{"formula": "MFM capacitor at V = 0 (film: Pca21 Hf0.5Zr0.5O2 (001), both electrodes: TiN (111) with Ti termination)", "case": "8 cation planes thick, ordered alloy, rock-salt TiN strained to fit the film, single domain, polarization counted from cubic fluorite, with Ge in place of all the outermost cations at its top interface, polarized away from the top interface, planes counted from the interface that the polarization points away from", "xc": "r2SCAN+rVV10", "remark": "not checked against measurements; an interface reacted; the film became distorted at an interface", "out-of-plane polar cation–anion displacement in cation layer 2 [Å]": 0.12, "out-of-plane polar cation–anion displacement in cation layer 3 [Å]": 0.17, "out-of-plane polar cation–anion displacement in cation layer 4 [Å]": 0.19, "out-of-plane polar cation–anion displacement in cation layer 5 [Å]": 0.19, "out-of-plane polar cation–anion displacement in cation layer 6 [Å]": 0.19, "out-of-plane polar cation–anion displacement in cation layer 7 [Å]": 0.12}